Computed values

Ti silicate Ti-O bond cleavage by H3PO4 (Ti(OH)3-OSi(OH)3 cluster, water as solvent) (3 extra explicit H2O, [etchant] = 1 M, incoming ligand coordinates to the metal first) was studied in r²SCAN-D4/SMD//B3LYP-D4 (remark: this method missed its lab check; includes the metal's uptake of water; the metal may hold too few waters; forms with a further bridge, which can be much lower, were left out), where its G(product complex) − G(separated reactants) at 25 °C equals -9.5 kJ mol⁻¹.

Within LC-ωPBE-D3(BJ)/SMD//B3LYP-D4, the aqueous cleavage of the Si-O bond of SiF3-OB(OH)3⁻ (a cluster model of borosilicate glass) by water (3 further explicit waters, in pure water, associative path) (remark: this method missed its lab check) is found to have a G(product complex) − G(separated reactants) at 25 °C of 0.6 kJ mol⁻¹.

the aqueous cleavage of the In-O bond of In(OH)2(H2O)-OZn(OH)(H2O)2 (a cluster model of an oxide of In, Ga, Zn or Sn, such as IGZO or ITO) by HF (3 extra explicit H2O, [etchant] = 1 M, incoming ligand coordinates to the metal first) was studied in r²SCAN-D4/SMD//B3LYP-D4 (remark: this method missed its lab check; includes the metal's uptake of water; the metal may hold too few waters; forms with a further bridge, which can be much lower, were left out), where its G(product complex) − G(separated reactants) at 25 °C equals -18.7 kJ mol⁻¹.

the cleavage of the Ga–Sb bond by HF in water for the GaCl2(H2O)-SbH2 cluster model of GaSb (3 extra explicit H2O, [etchant] = 1 M, incoming ligand coordinates to the metal first) was studied in LC-ωPBE-D3(BJ)/SMD//B3LYP-D4 (remark: this method missed its lab check; includes the metal's uptake of water; the metal may hold too few waters), where its G(product complex) − G(separated reactants) at 25 °C equals -11.3 kJ mol⁻¹.

Ge–O bond cleavage in GeF3-OSiH3 (a cluster model of SiGe oxide) by aqueous HF2⁻ (associative attack at 1 molar etchant, with 3 more water molecules included explicitly) was studied in ωB97M-V/C-PCM//B3LYP-D4 (remark: this method missed its lab check), where its G(product complex) − G(separated reactants) at 25 °C equals -94.4 kJ mol⁻¹.

the aqueous cleavage of the Si-O bond of SiF3-OSO2OH (a cluster model of SiO2 in sulfuric acid) by H3PO4 (3 further explicit waters, etchant at 1 mol/L, associative path) was studied in PBE0-D3(BJ)/SMD//B3LYP-D4 (remark: this method missed its lab check), where its G(product complex) − G(separated reactants) at 25 °C equals -53.1 kJ mol⁻¹.

Within PBE0-D3(BJ)/SMD//B3LYP-D4, the aqueous cleavage of the Al-O bond of Al(OH)2(H2O)-OAl(OH)2(H2O) (a cluster model of Al2O3) by HO2⁻ (keeping its O-O bond) (3 further explicit waters, etchant at 1 mol/L, a path on which the metal first binds the new group) (remark: this method missed its lab check; includes the metal's uptake of water; the metal may hold too few waters; forms with a further bridge, which can be much lower, were left out) is found to have a G(product complex) − G(separated reactants) at 25 °C of -36.5 kJ mol⁻¹.

the cleavage of the Si–Ge bond by aqueous OH⁻ in the Si(GeH3)2(OH)-GeH3 cluster model of SiGe (associative attack at 1 molar etchant, with 3 more water molecules included explicitly) was studied in ωB97M-V/C-PCM//B3LYP-D4 (remark: this method missed its lab check), where its G(product complex) − G(separated reactants) at 25 °C equals -87.9 kJ mol⁻¹.

Within ωB97M-V/SMD//B3LYP-D4, Al silicate Al-O bond cleavage by HF (Al(OH)2(H2O)-OSi(OH)3 cluster, water as solvent) (3 extra explicit H2O, [etchant] = 1 M, incoming ligand coordinates to the metal first) (remark: this method missed its lab check; includes the metal's uptake of water; the metal may hold too few waters; forms with a further bridge, which can be much lower, were left out) is found to have a G(product complex) − G(separated reactants) at 25 °C of -25.1 kJ mol⁻¹.

Within LC-ωPBE-D3(BJ)/SMD//B3LYP-D4, the cleavage of the Si–Ge bond by aqueous F⁻ in the SiH2F-GeH3 cluster model of SiGe (associative attack at 1 molar etchant, with 3 more water molecules included explicitly) (remark: this method missed its lab check) is found to have a G(product complex) − G(separated reactants) at 25 °C of -79.5 kJ mol⁻¹.

Within LC-ωPBE-D3(BJ)/SMD//B3LYP-D4, the aqueous cleavage of the Sn-O bond of Sn(OH)3-OGa(OH)2(H2O) (a cluster model of an oxide of In, Ga, Zn or Sn, such as IGZO or ITO) by oxalic acid (3 extra explicit H2O, [etchant] = 1 M, incoming ligand coordinates to the metal first) (remark: this method missed its lab check; includes the metal's uptake of water; the metal may hold too few waters; forms with a further bridge, which can be much lower, were left out) is found to have a G(product complex) − G(separated reactants) at 25 °C of -98.7 kJ mol⁻¹.

Within ωB97M-V/C-PCM//B3LYP-D4, the aqueous cleavage of the Si-O bond of Si(OSiH3)F2-OSiH3 (a cluster model of SiO2) by HCl (3 further explicit waters, etchant at 1 mol/L, its parts already together, associative path) (remark: this method missed its lab check) is found to have a G(product complex) − G(separated reactants) at 25 °C of 75.2 kJ mol⁻¹.

Within LC-ωPBE-D3(BJ)/SMD//B3LYP-D4, H3PO4-assisted hydrolysis of the Si–N bond in the silicon oxynitride cluster model Si(OSiH3)3-NHSiH3 in aqueous solution (associative attack at 1 molar etchant, with 3 more water molecules included explicitly) (remark: this method missed its lab check) is found to have a G(product complex) − G(separated reactants) at 25 °C of -21.7 kJ mol⁻¹.

the wet-etch reaction in which aqueous OH⁻ breaks the Si-Si bond of silicon modeled as a Si(SiH3)(OH)F-SiH3 cluster (associative attack at 1 molar etchant, with 3 more water molecules included explicitly) was studied in ωB97M-V/C-PCM//B3LYP-D4 (remark: this method missed its lab check), where its G(product complex) − G(separated reactants) at 25 °C equals -140.6 kJ mol⁻¹.

the Si-N bond-breaking reaction in wet etching of silicon nitride by aqueous HF plus H3O⁺ (cluster model Si(NH2)3-NH2) (associative mechanism, 3 additional explicit waters, preformed etchant complex at 1 mol/L) was studied in LC-ωPBE-D3(BJ)/SMD//B3LYP-D4 (remark: this method missed its lab check), where its G(product complex) − G(separated reactants) at 25 °C equals -213.1 kJ mol⁻¹.

the aqueous cleavage of the Si-O bond of Si(OH)3-OHf(OH)3 (a cluster model of a silicate of Hf) by acid hydrolysis with H3O⁺ (3 further explicit waters, etchant at 1 mol/L, associative path) was studied in r²SCAN-D4/SMD//B3LYP-D4 (remark: this method missed its lab check; includes the metal's uptake of water; the metal may hold too few waters; forms with a further bridge, which can be much lower, were left out), where its G(product complex) − G(separated reactants) at 25 °C equals -37.6 kJ mol⁻¹.

the cleavage of the Al–Sb bond by HCl in water for the Al(OH)2(H2O)-SbH2 cluster model of AlSb (3 extra explicit H2O, [preassociated etchant] = 1 M, via initial coordination of the entering group to the metal) was studied in ωB97M-V/SMD//B3LYP-D4 (remark: this method missed its lab check; includes the metal's uptake of water; the metal may hold too few waters), where its G(product complex) − G(separated reactants) at 25 °C equals -87.8 kJ mol⁻¹.

Within ωB97M-V/C-PCM//B3LYP-D4, the aqueous cleavage of the Si-N bond of Si(OSi(OH)3)(OH)2-NHSiH3 (a cluster model of nitride with silica on it) by F⁻ (associative attack at 1 molar etchant, with 3 more water molecules included explicitly) (remark: this method missed its lab check) is found to have a G(product complex) − G(separated reactants) at 25 °C of -21.8 kJ mol⁻¹.

the aqueous cleavage of the In-O bond of In(OH)2(H2O)-OZn(OH)(H2O)2 (a cluster model of an oxide of In, Ga, Zn or Sn, such as IGZO or ITO) by HCl (3 further explicit waters, etchant at 1 mol/L, its parts already together, a path on which the metal first binds the new group) was studied in LC-ωPBE-D3(BJ)/SMD//B3LYP-D4 (remark: this method missed its lab check; includes the metal's uptake of water; the metal may hold too few waters; forms with a further bridge, which can be much lower, were left out), where its G(product complex) − G(separated reactants) at 25 °C equals -56.7 kJ mol⁻¹.

Within ωB97M-V/C-PCM//B3LYP-D4, the aqueous cleavage of the In-O bond of In(OH)2(H2O)-OSn(OH)3 (a cluster model of an oxide of In, Ga, Zn or Sn, such as IGZO or ITO) by H2O2 (keeping its O-O bond) (3 extra explicit H2O, [etchant] = 1 M, incoming ligand coordinates to the metal first) (remark: this method missed its lab check; includes the metal's uptake of water; the metal may hold too few waters; forms with a further bridge, which can be much lower, were left out) is found to have a G(product complex) − G(separated reactants) at 25 °C of -44.1 kJ mol⁻¹.

the wet-etch reaction in which aqueous OH⁻ breaks the Si-Si bond of silicon modeled as a Si(SiH3)(OH)2-SiH3 cluster (associative attack at 1 molar etchant, with 3 more water molecules included explicitly) was studied in DLPNO-CCSD(T)/CBS//B3LYP-D4 plus ωB97M-V/SMD solvation (remark: this method missed its lab check), where its G(product complex) − G(separated reactants) at 25 °C equals -121.6 kJ mol⁻¹.

the aqueous cleavage of the B-O bond of B(OH)2-OSi(OH)3 (a cluster model of borosilicate glass) by water (helped by H2PO4⁻) (3 further explicit waters, etchant at 1 mol/L, associative path) was studied in PBE0-D3(BJ)/SMD//B3LYP-D4 (remark: this method missed its lab check), where its G(product complex) − G(separated reactants) at 25 °C equals -10.4 kJ mol⁻¹.

Within PBE0-D3(BJ)/SMD//B3LYP-D4, the attack of H3PO4(aq) that breaks the Si–N bond of Si(NH2)3-NHSi(NH2)3 (a cluster representing silicon nitride) (associative attack at 1 molar etchant, with 3 more water molecules included explicitly) (remark: this method missed its lab check) is found to have a G(product complex) − G(separated reactants) at 25 °C of -122.2 kJ mol⁻¹.

Within LC-ωPBE-D3(BJ)/SMD//B3LYP-D4, the cleavage of the Ta–O bond by H3PO4 in water for the TaO(OH)2-OTaO(OH)2 cluster model of Ta2O5 (3 extra explicit H2O, [etchant] = 1 M, incoming ligand coordinates to the metal first) (remark: this method missed its lab check; includes the metal's uptake of water; the metal may hold too few waters; forms with a further bridge, which can be much lower, were left out) is found to have a G(product complex) − G(separated reactants) at 25 °C of -77.5 kJ mol⁻¹.

the cleavage of the Sc–N bond by aqueous HF2⁻ in the Sc(OH)2(H2O)-NHSc(OH)2(H2O) cluster model of ScN (3 extra explicit H2O, [etchant] = 1 M, incoming ligand coordinates to the metal first) was studied in ωB97M-V/SMD//B3LYP-D4 (remark: this method missed its lab check; includes the metal's uptake of water; the metal may hold too few waters; forms with a further bridge, which can be much lower, were left out), where its G(product complex) − G(separated reactants) at 25 °C equals -158.0 kJ mol⁻¹.

aqueous-phase Si–N bond scission by F⁻/NH4⁺ in the SiN_x model cluster Si(NH2)2F-NHSiH3 (associative mechanism, 3 additional explicit waters, preformed etchant complex at 1 mol/L) was studied in ωB97M-V/SMD//B3LYP-D4 (remark: this method missed its lab check), where its G(product complex) − G(separated reactants) at 25 °C equals -67.3 kJ mol⁻¹.

the Si–O bond-breaking reaction of the SiO2 model cluster Si(OSiH3)2(OH)-OSiH3 with HF and HCl in water (associative mechanism, 3 additional explicit waters, preformed etchant complex at 1 mol/L) was studied in LC-ωPBE-D3(BJ)/SMD//B3LYP-D4 (remark: this method missed its lab check), where its G(product complex) − G(separated reactants) at 25 °C equals 14.6 kJ mol⁻¹.

Within LC-ωPBE-D3(BJ)/SMD//B3LYP-D4, the cleavage of the Si-N bond in Si(NHSiH3)2(NH2)-NHSiH3 (a Si3N4 model cluster) by aqueous F⁻ (associative attack at 1 molar etchant, with 3 more water molecules included explicitly) (remark: this method missed its lab check) is found to have a G(product complex) − G(separated reactants) at 25 °C of 11.4 kJ mol⁻¹.

OH⁻-mediated Si–Si scission of SiH3-SiH3 (a cluster representing silicon) in aqueous medium (associative attack at 1 molar etchant, with 3 more water molecules included explicitly) was studied in ωB97M-V/C-PCM//B3LYP-D4 (remark: this method missed its lab check), where its G(product complex) − G(separated reactants) at 25 °C equals -77.3 kJ mol⁻¹.

the aqueous cleavage of the Sn-O bond of Sn(OH)3-OIn(OH)2(H2O) (a cluster model of an oxide of In, Ga, Zn or Sn, such as IGZO or ITO) by H3PO4 (3 further explicit waters, etchant at 1 mol/L, a path on which the metal first binds the new group) was studied in LC-ωPBE-D3(BJ)/SMD//B3LYP-D4 (remark: this method missed its lab check; includes the metal's uptake of water; the metal may hold too few waters; forms with a further bridge, which can be much lower, were left out), where its G(product complex) − G(separated reactants) at 25 °C equals -93.5 kJ mol⁻¹.

Within r²SCAN-D4/SMD//B3LYP-D4, the attack of two HF molecules in water that cleaves the Si–O bond of Si(OSiH3)2F-OSiH3 (a molecular model of SiO2) (associative mechanism, 3 additional explicit waters, preformed etchant complex at 1 mol/L) (remark: this method missed its lab check) is found to have a G(product complex) − G(separated reactants) at 25 °C of 16.8 kJ mol⁻¹.

Si–O bond cleavage in Si(OH)3-OGe(OH)3 (a cluster model of SiGe oxide) by aqueous HF2⁻ (associative attack at 1 molar etchant, with 3 more water molecules included explicitly) was studied in r²SCAN-D4/SMD//B3LYP-D4 (remark: this method missed its lab check), where its G(product complex) − G(separated reactants) at 25 °C equals -21.5 kJ mol⁻¹.